formula & space group & case & theory & remark & result \\
\hline
ilmenite-type SnMnO3 & R-3 & - & LDA & not the ground state & net magnetic moment μ 1.00 Bohr magnetons per atom \\
CoFe2Pt & P4/mmm & - & AM05 & not the ground state & net magnetic moment μ 0.00 Bohr magnetons per atom \\
Sc2AlN3 & I4/mmm & - & GGA-PBE & - & cell volume per atom 10.7 A^3/atom \\
ordered AlAs0.5Sb0.5 & R3m & +2% biaxial strain in the (11-20) plane & CHGNet 0.3.0 (machine-learned potential) & - & lowest ω_opt(Γ) (< 0 if imaginary) 53.35 cm-1 \\
Cd3Zn3S5Se & P3m1 & +1% uniaxial strain along [11-20] & LDA & - & direction-averaged hole mass mh (harmonic mean) 0.304 m0; E_strain 0.446 meV atom⁻¹; uniaxial stress σ (positive in tension) 0.654 GPa \\
Na5Sr2As3 & I4/mmm & - & GGA-PBEsol & doubtful: it includes the strain energy of another functional's geometry & formation enthalpy -0.64 eV/atom \\
Se & P3121 & +2% biaxial strain in the (0001) plane & LDA & - & E_strain 1.939 meV atom⁻¹; ⟨σ∥⟩ (tension positive) 0.794 GPa \\
CoN2 & P-3m1 & - & vdW-DF-cx & without LO-TO splitting & maximum zone-center phonon frequency (no LO-TO splitting) 547 cm-1 \\